r2SCAN+rVV10 gives a single Fe adatom on bare α-quartz SiO2(0001), closed by siloxane bridges a shortest distance to an O atom at the transition state of the lowest-barrier hop of 3.01 Å, a saddle-point height over the outermost atom of the clean surface, lowest-energy hopping path of 2.76 Å, a Bader charge in the transition state (TS) of the easiest hop of 0.05 e and an absolute value of the Hirshfeld-projected spin moment on the adatom, easiest-hop TS of 3.96 Bohr magnetons.

PBEsol ΔSCF on r2SCAN+rVV10 geometries predicts that a C atom (bonded to H, 2 C and Ru, and to Mo of the surface; C-C 1.43 to 1.50 Å, C-Ru 2.25 Å, C-surface Mo 2.55 Å) of intact adsorbed (benzene)(1,3-cyclohexadiene)ruthenium on clean Mo(110) (adsorbate coverage of 0.89 per nm²) (remark: not checked against measurements; partly dissociated, with a bond stretched by over 18%) has a core-level C 1s binding-energy shift (relative to C bonded to H, 2 C and Ru in gaseous Ru(C6H6)(chd), a mean over 6 such atoms, after adding the adsorbate-free surface's work function) of -1.14 eV.

r²SCAN gives O on P's site in Ga3AlP4 (P-43m) (an ordered alloy) a number of unpaired spins in charge state +1 of 0.0, a number of unpaired spins in charge state 0 of 1 and a number of unpaired spins in charge state -1 of 0.0.

HSE06 gives a vacant oxygen site neighboring calcium replacing gallium in beta-Ga2O3 (C2/m) (with the O site 3-coordinated by Ga (⟨d⟩ = 1.91 Å) and the Ga site 6-coordinated by O (⟨d⟩ = 2.00 Å), net spin moment 1 μ_B at q = +2, 0 μ_B at q = +1, q = +2 metastable) (remark: the host also self-traps holes; such energies were too low in their lab check) an optical ionization energy (vertical) for hole detrapping from charge +2 of 1.55 eV.